RbMgIrCl₆ (space group P312, trigonal), neutral chlorine-site vacancy, cell size N_atoms = 27 by DFT (r2SCAN) → average outward displacement of the defect's nearest neighbors 0.136 Å, displacement d_max of the most displaced host atom 0.372 Å
MgSn3 (space group I4/mmm), neutral Sn vacancy (site 2 of 2), 32-atom cell by DFT (r2SCAN) → average outward displacement of the defect's nearest neighbors -0.086 Å, displacement d_max of the most displaced host atom 0.155 Å
LuSi2TaO8 (space group I-4m2), neutral O vacancy (site 2 of 2), 36-atom cell by hybrid DFT (HSE06) → average outward displacement of the defect's nearest neighbors -0.210 Å, displacement d_max of the most displaced host atom 0.225 Å
Zr3W3Al2C4 (space group P3m1), neutral W-on-Zr antisite (site 3 of 3), 48-atom cell by DFT (r2SCAN) → average outward displacement of the defect's nearest neighbors -0.072 Å, displacement d_max of the most displaced host atom 0.100 Å
Ba₂SrIn (space group P4mm, tetragonal), neutral barium-on-indium antisite defect, cell size N_atoms = 32 by DFT (r2SCAN) → average outward displacement of the defect's nearest neighbors 0.326 Å, displacement d_max of the most displaced host atom 0.353 Å
BaGaSbF (space group P4/nmm), neutral F vacancy, 32-atom cell by DFT (r2SCAN) → average outward displacement of the defect's nearest neighbors 0.186 Å, displacement d_max of the most displaced host atom 0.188 Å
Mn₆ZnGeN₂ (space group P4/mmm, tetragonal), neutral nitrogen-site vacancy, cell size N_atoms = 40 by DFT (r2SCAN) → average outward displacement of the defect's nearest neighbors -0.060 Å, displacement d_max of the most displaced host atom 0.074 Å
Li₄CuCl₅ (space group R3m, rhombohedral), neutral lithium-site vacancy (site 1 of 4), cell size N_atoms = 40 by DFT (r2SCAN) → average outward displacement of the defect's nearest neighbors 0.074 Å, displacement d_max of the most displaced host atom 0.379 Å
YNiGe (space group Pnma, orthorhombic), neutral germanium-site vacancy, cell size N_atoms = 24 by DFT (r2SCAN) → average outward displacement of the defect's nearest neighbors 0.035 Å, displacement d_max of the most displaced host atom 0.285 Å
Sc₅CuZn₄ (space group P4/mmm, tetragonal), neutral scandium-site vacancy (site 1 of 3), cell size N_atoms = 40 by DFT (r2SCAN) → average outward displacement of the defect's nearest neighbors -0.313 Å, displacement d_max of the most displaced host atom 0.320 Å
Na₂MnNiO₄ (space group P2/m, monoclinic), neutral manganese-site vacancy, cell size N_atoms = 32 by DFT (r2SCAN) → average outward displacement of the defect's nearest neighbors 0.246 Å, displacement d_max of the most displaced host atom 0.373 Å
V₆WGe (space group Pm-3, cubic), neutral germanium-site vacancy, cell size N_atoms = 32 by DFT (r2SCAN) → average outward displacement of the defect's nearest neighbors 0.022 Å, displacement d_max of the most displaced host atom 0.036 Å